First-principles data

Compound  Space group  System  Functional  Result
In6AlAs4Sb3  R3m  -  PET-OMat-S (machine-learned potential)  E_f -0.17 eV/atom
La2FeAlO6  P4/mmm  -  PET-OMat-S (machine-learned potential)  polycrystalline shear modulus in the Voigt-Reuss-Hill approximation 108.9 GPa; E_VRH 254.4 GPa; C11 253.9 GPa; C12 65.19 GPa; C13 60.63 GPa; C33 270.5 GPa
MnZnTe2  P-3m1  -  MACE-MPA-0 (machine-learned potential)  C44 8.26 GPa; VRH Poisson's ratio 0.400; v_L (polycrystal) 3.127 km s⁻¹; polycrystalline transverse sound velocity 1.277 km s⁻¹; Debye temperature from elastic constants 148.0 K
AlN  -  nanosheet, -0.8% in-plane biaxial strain  DFT-PBE  ionisation energy 5.33 eV